Formula & Space group & System & Functional & Remark & Result \\
\hline
LaPt & - & film, in (110) orientation,, roughly 13 Å in thickness, outermost La sites occupied by Gd & r2SCAN & - & DOS within ~0.2 eV of E$_F$ 0.526 states/eV per atom; spin polarisation in the vicinity of the Fermi level 0.02 %; max. atomic spin moment m$_s$ 7.059 Bohr magnetons \\
Mg$_4$AuZn$_3$ & R-3m & (10-10) facet, t$_{film}$ = 6.6 Å & HSE06 & - & DOS within ~0.2 eV of E$_F$ 0.343 states/eV per atom \\
PdAu$_4$Al & Amm2 & (010) facet, t$_{film}$ = 8.0 Å & PBEsol & - & DOS within ~0.2 eV of E$_F$ 0.423 states/eV per atom \\
MgCu$_5$ & C2/m & - & r2SCAN & - & DOS within ~0.2 eV of E$_F$ 0.304 states/eV per atom \\
WCo4Al & P-3m1 & (10-10) surface, 12.0 Å film & r2SCAN+rVV10 & - & DOS within ~0.2 eV of E$_F$ 0.837 states/eV per atom; spin polarisation in the vicinity of the Fermi level -36.05 %; max. atomic spin moment m$_s$ 1.970 Bohr magnetons \\
Pd$_3$AuSn$_2$Sb$_6$ & R-3 & (0001) facet, t$_{film}$ = 7.5 Å & N12 & - & DOS within ~0.2 eV of E$_F$ 0.538 states/eV per atom \\
Ag$_4$Cu & P4/mmm & (110) facet, t$_{film}$ = 4.0 Å & LDA & doubtful & DOS within ~0.2 eV of E$_F$ 0.364 states/eV per atom \\
Ca$_2$MgRh$_3$ & - & film, in (10-10) orientation,, thickness: approx. 10 Å, indexing: ordered cell, substitution: La for outermost Ca & HISS & - & DOS within ~0.2 eV of E$_F$ 0.404 states/eV per atom \\
CoNi3Cu2 & P3m1 & (11-20) surface, 3.7 Å film & r2SCAN+rVV10 & - & DOS within ~0.2 eV of E$_F$ 0.756 states/eV per atom; spin polarisation in the vicinity of the Fermi level -59.99 %; max. atomic spin moment m$_s$ 2.120 Bohr magnetons \\
EuCdPb & P6$_3$mc & - & HSEsol & - & DOS within ~0.2 eV of E$_F$ 0.089 states/eV per atom; spin polarisation in the vicinity of the Fermi level 32.58 %; max. atomic spin moment m$_s$ 6.997 Bohr magnetons \\
TiPt3 & - & (100) film, about 8 Å thick, with Ir for the outermost Pt & v2-sregTM & - & DOS within ~0.2 eV of E$_F$ 0.878 states/eV per atom \\
IrCuZnGa & - & film, in (100) orientation,, roughly 10 Å in thickness, outermost Cu sites occupied by Ag & PBEsol & doubtful & DOS within ~0.2 eV of E$_F$ 0.414 states/eV per atom \\
Zr$_2$TaC$_2$N & P3m1 & (11-20) facet, t$_{film}$ = 4.8 Å & MS-PBEl & - & DOS within ~0.2 eV of E$_F$ 0.367 states/eV per atom \\
NaSmSe$_2$ & R-3m & (11-20) facet, t$_{film}$ = 4.2 Å & PBEsol & - & DOS within ~0.2 eV of E$_F$ 2.091 states/eV per atom; spin polarisation in the vicinity of the Fermi level 99.97 %; max. atomic spin moment m$_s$ 5.310 Bohr magnetons \\
FePd$_3$ & I4/mmm & (100) facet, t$_{film}$ = 3.8 Å & HSE06 & - & DOS within ~0.2 eV of E$_F$ 0.343 states/eV per atom; spin polarisation in the vicinity of the Fermi level -33.82 %; max. atomic spin moment m$_s$ 3.791 Bohr magnetons \\
ZrRuPdGa & I-4m2 & (100) surface, 8.4 Å film & HSE06 & - & DOS within ~0.2 eV of E$_F$ 0.418 states/eV per atom \\
Zr$_3$Ti$_3$SiAs$_2$ & P-62m & (10-10) facet, t$_{film}$ = 12.0 Å & LDA & - & DOS within ~0.2 eV of E$_F$ 0.887 states/eV per atom \\
CaY$_5$Ru$_4$ & P4/mmm & - & optB88-vdW & - & DOS within ~0.2 eV of E$_F$ 0.624 states/eV per atom \\
TiNi$_2$Al$_5$ & I4/mmm & - & r2SCAN & - & DOS within ~0.2 eV of E$_F$ 0.297 states/eV per atom \\
W$_2$RuNi$_2$Si$_4$ & P3m1 & - & HISS & - & DOS within ~0.2 eV of E$_F$ 0.302 states/eV per atom \\
ScAu$_3$ & Pmmn & (100) facet, t$_{film}$ = 4.8 Å & r2SCAN & - & DOS within ~0.2 eV of E$_F$ 0.466 states/eV per atom \\
Ta$_2$Mo$_3$S$_{10}$ & Cm & atomically thin sheet, number of layers: 2 & rVV10 & - & DOS within ~0.2 eV of E$_F$ 0.367 states/eV per atom \\
ScZrZn$_3$ & Cmcm & - & r2SCAN+D3(BJ)-ATM & - & DOS within ~0.2 eV of E$_F$ 0.737 states/eV per atom \\
CaNi$_2$Cu$_4$ & I4/mmm & - & vdW-DF-cx & - & DOS within ~0.2 eV of E$_F$ 0.579 states/eV per atom \\